Hg3(PO4)Cl (space group P213)
functional: r²SCAN
density ρ: 8.36 g/cc

CdC6O4Cl2·3H2O (space group C2/c, #15)
functional: r²SCAN+rVV10
density ρ: 2.59 g/cc